Computed values

Calculations on orthorhombic CaB2O4 (001)/cubic SrCl2 (110) with r2SCAN+rVV10 yield a work of separation W_sep of 0.46 J/m^2, a minimum interfacial distance of 2.47 Å and a dipole-induced potential shift at the interface of 0.12 eV.